Calculated properties

Crystal & Symmetry & Functional & Formation energy [eV per atom] \\
\hline
NiRh2Cu & Pmm2 & DFT-r2SCAN & 0.07 \\